Simulation summary

Formula	Theory	Segregation energy relative to the bulk [eV]	Shift in the Schottky barrier for electrons [eV]	Dopant-induced volume change [Å3]
S in a void of the film (site 3, with 3 Ti, 3 Ge and 1 Si as neighbours) at a contact of amorphous Ti0.50(Si,Ge)0.50 on Si0.5Ge0.5, sample 3	r2SCAN (VASP, relaxed)	-1.86	0.135	15.3
In_Si defect at film site 11 of Si/a-Ti0.50Si0.50 interface sample 7 (coordination environment: 7 Ti, 2 Si)	r2SCAN (VASP, relaxed, spin orbit: False)	-0.268	-0.0214	6.39
substitutional Sb on Ge site 24 (7 Ti neighbors) in the amorphous Ti0.50(Si,Ge)0.50 contact layer on Si0.5Ge0.5 (wide sample 6)	r2SCAN (VASP, relaxed)	-1.08	0.00682	5.45